Computed values

| Compound | Space group | Functional | Speed of sound (shear waves, polycrystal) [km/s] | Elastic-constant Debye temperature T_D [K] |
|---|---|---|---|---|
| tetragonal Ni₃Zn | I4/mmm, #139 | PBEsol | 2.915 | 438.8 |
| orthorhombic CsLiSe | Cmcm, #63 | PBEsol | 1.255 | 125.0 |